Simulation summary

With HSE06 hybrid DFT, we obtain for a regular Si-Si bond near the interface of SiO2 on relaxed Si0.75Ge0.25(001) (1.3 Å into the Si0.75Ge0.25 from interface 2, at a site bonded to 2 O + 2 Si) (remark: one site in one model; shallow levels aren't counted) a q (E_VBM ≤ EF ≤ E_CBM, Si0.75Ge0.25) of 0.00 e.